Computed values

At the B2GP-PLYP-D3(BJ)//ωB97X-D3(BJ) level, the gas-phase dissociative ionization e⁻ + AlF3(OMe2) → AlF3⁺ + Me2O + 2 e⁻ (remark: not checked against measurements) shows a thermochemical threshold Eth(0 K) of 15.93 eV.

According to B2GP-PLYP-D3(BJ)//ωB97X-D3(BJ), the dissociative (e,2e) ionization of gas-phase Li(OAc) to Li⁺ and neutral OAc (remark: not checked against measurements) has a thermochemical threshold Eth(0 K) of 10.59 eV.

According to PBE0-D3(BJ)//ωB97X-D3(BJ), the gas-phase dissociative electron attachment e⁻ + AuMe3 → AuMe2 + CH3⁻ (remark: not checked against measurements) has a thermochemical threshold Eth(0 K) of 1.76 eV.

At the PBE0-D3(BJ)//ωB97X-D3(BJ) level, the gas-phase dissociative ionization e⁻ + SeCl(NEtMe) → SeCl⁺ + NEtMe + 2 e⁻ (remark: not checked against measurements) shows a thermochemical threshold Eth(0 K) of 11.54 eV.

At the PBE0-D3(BJ)//ωB97X-D3(BJ) level, dissociative ionization of gaseous WOBr2 into WBr2 + O⁺ + 2 e⁻ by electron impact (remark: not checked against measurements; a ground state's spin is unsure) shows a thermochemical threshold Eth(0 K) of 21.31 eV.

According to CCSD(T)//ωB97X-D3(BJ), the gas-phase dissociative ionization e⁻ + NbMe → Nb⁺ + CH3 + 2 e⁻ (remark: not checked against measurements; an atom's spin-orbit lowering may be too small) has a thermochemical threshold Eth(0 K) of 9.30 eV.

At the ωB97M-V//ωB97X-D3(BJ) level, the electron-impact fragmentation of ReOF2 gas into the cation ReOF⁺ and the atomic anion F⁻ (remark: not checked against measurements) shows a thermochemical threshold Eth(0 K) of 11.39 eV.

At the PBE0-D3(BJ)//ωB97X-D3(BJ) level, dissociative ionization of gaseous PtH2 into PtH + H⁺ + 2 e⁻ by electron impact (remark: not checked against measurements; includes a large, rough spin-orbit shift) shows a thermochemical threshold Eth(0 K) of 16.56 eV.

At the r²SCAN-D4//ωB97X-D3(BJ) level, the gas-phase dissociative ionization e⁻ + GaH2Me → GaH2⁺ + CH3 + 2 e⁻ (remark: not checked against measurements) shows a thermochemical threshold Eth(0 K) of 10.14 eV.

At the B2GP-PLYP-D3(BJ)//ωB97X-D3(BJ) level, the gas-phase dissociative electron attachment e⁻ + iPrCpH → C7H9 (SMILES C[CH]C1=CC=CC1) + CH3⁻ (parent molecule: 1-isopropylcyclopentadiene) (remark: not checked against measurements; spin-contaminated) shows a thermochemical threshold Eth(0 K) of 2.91 eV.

According to CCSD(T)//ωB97X-D3(BJ), the gas-phase dissociative electron attachment e⁻ + SnMe3I → SnMe2I⁻ + CH3 (remark: not checked against measurements) has a thermochemical threshold Eth(0 K) of 0.42 eV.

At the ωB97M-V//ωB97X-D3(BJ) level, the gas-phase dissociative ionization e⁻ + Ru(EtCp)Me(CO)2 → Ru(EtCp)Me(CO) + CO⁺ + 2 e⁻ (remark: not checked against measurements) shows a thermochemical threshold Eth(0 K) of 16.15 eV.

At the r²SCAN-D4//ωB97X-D3(BJ) level, the gas-phase dissociative ionization e⁻ + GeEt → Ge⁺ + C2H5 + 2 e⁻ (remark: not checked against measurements) shows a thermochemical threshold Eth(0 K) of 10.25 eV.

At the PBE0-D3(BJ)//ωB97X-D3(BJ) level, the gas-phase ion-pair formation e⁻ + SnMe2(SiH3) → SnMe2⁺ + SiH3⁻ + e⁻ (remark: not checked against measurements) shows a thermochemical threshold Eth(0 K) of 7.95 eV.

According to r²SCAN-D4//ωB97X-D3(BJ), the gas-phase dissociative ionization e⁻ + Ti(OMe)3 → Ti(OMe)2 + OCH3⁺ (rearranged) + 2 e⁻ (remark: not checked against measurements) has a thermochemical threshold Eth(0 K) of 12.00 eV.

At the B2GP-PLYP-D3(BJ)//ωB97X-D3(BJ) level, the gas-phase ion-pair formation e⁻ + Zn(NEtMe)2 → Zn(NEtMe)⁻ + NEtMe⁺ (rearranged) + e⁻ (remark: not checked against measurements) shows a thermochemical threshold Eth(0 K) of 6.93 eV.

At the B2GP-PLYP-D3(BJ)//ωB97X-D3(BJ) level, the loss of F⁻ from Si2F6 on gas-phase electron attachment to leave neutral SiF3SiF2 (parent molecule: hexafluorodisilane) (remark: not checked against measurements) shows a thermochemical threshold Eth(0 K) of 3.42 eV.

According to r²SCAN-D4//ωB97X-D3(BJ), the gas-phase dissociative electron attachment e⁻ + Cu(OMe) → Cu + OCH3⁻ (remark: not checked against measurements) has a thermochemical threshold Eth(0 K) of 1.06 eV.

According to B2GP-PLYP-D3(BJ)//ωB97X-D3(BJ), the gas-phase dissociative electron attachment e⁻ + Ta(NtBu)(NEt2)3 → Ta(NtBu)(NEt2)2⁻ + NEt2 (remark: not checked against measurements) has a thermochemical threshold Eth(0 K) of 3.65 eV.

At the r²SCAN-D4//ωB97X-D3(BJ) level, the electron-impact fragmentation of MoOF gas into the cation MoO⁺ and the atomic anion F⁻ (remark: not checked against measurements; a ground state's spin is unsure) shows a thermochemical threshold Eth(0 K) of 10.39 eV.

According to r²SCAN-D4//ωB97X-D3(BJ), the gas-phase dissociative ionization e⁻ + InMe2(SiCl3) → InMe2 + SiCl3⁺ + 2 e⁻ (remark: not checked against measurements) has a thermochemical threshold Eth(0 K) of 10.54 eV.

At the r²SCAN-D4//ωB97X-D3(BJ) level, the gas-phase dissociative electron attachment e⁻ + MeOH → OCH3 + H⁻ (parent molecule: methanol) (remark: not checked against measurements) shows a thermochemical threshold Eth(0 K) of 3.47 eV.

At the B2GP-PLYP-D3(BJ)//ωB97X-D3(BJ) level, the loss of F⁻ from HfF3(NH2) on gas-phase electron attachment to leave neutral HfF2(NH2) (remark: not checked against measurements) shows a thermochemical threshold Eth(0 K) of 3.55 eV.

At the CCSD(T)//ωB97X-D3(BJ) level, the gas-phase DEA pathway from FeO(OH) to the fragment anion OH⁻ and its neutral counterpart FeO (remark: not checked against measurements; some of this molecule's thresholds have a large triples correction; a ground state's spin is unsure) shows a thermochemical threshold Eth(0 K) of 2.34 eV.

At the PBE0-D3(BJ)//ωB97X-D3(BJ) level, the gas-phase dissociative electron attachment e⁻ + SbO2Cl → SbOCl⁻ + O (remark: not checked against measurements) shows a thermochemical threshold Eth(0 K) of 0.11 eV.

According to B2GP-PLYP-D3(BJ)//ωB97X-D3(BJ), the gas-phase dissociative ionization e⁻ + SnF4(thf) → SnF3(thf)⁺ + F + 2 e⁻ (thf: tetrahydrofuran) (remark: not checked against measurements) has a thermochemical threshold Eth(0 K) of 12.12 eV.

According to r²SCAN-D4//ωB97X-D3(BJ), the gas-phase dissociative electron attachment e⁻ + SiF4(thf) → SiF3(thf)⁻ (as loosely held pieces) + F (thf: tetrahydrofuran) (remark: not checked against measurements) has a thermochemical threshold Eth(0 K) of 4.59 eV.

At the r²SCAN-D4//ωB97X-D3(BJ) level, dissociative ionization of gaseous AsH2Br into AsH2 + Br⁺ + 2 e⁻ by electron impact (remark: not checked against measurements) shows a thermochemical threshold Eth(0 K) of 14.44 eV.

According to PBE0-D3(BJ)//ωB97X-D3(BJ), the gas-phase dissociative electron attachment e⁻ + MnCp(NH2) → MnCp⁻ + NH2 (remark: not checked against measurements) has a thermochemical threshold Eth(0 K) of 2.65 eV.

According to PBE0-D3(BJ)//ωB97X-D3(BJ), the gas-phase dissociative ionization e⁻ + As(CF3)2 → As(CF3)⁺ (rearranged) + CF3 + 2 e⁻ (remark: not checked against measurements) has a thermochemical threshold Eth(0 K) of 11.00 eV.

At the PBE0-D3(BJ)//ωB97X-D3(BJ) level, the EI fragmentation BeCl + e⁻ → Cl⁺ + Be + 2e⁻ in the gas phase (remark: not checked against measurements) shows a thermochemical threshold Eth(0 K) of 17.13 eV.

At the r²SCAN-D4//ωB97X-D3(BJ) level, the gas-phase electron-impact dissociative ionization In(NCO)2 + e⁻ → NCO⁺ + In(NCO) + 2e⁻ (remark: not checked against measurements) shows a thermochemical threshold Eth(0 K) of 13.55 eV.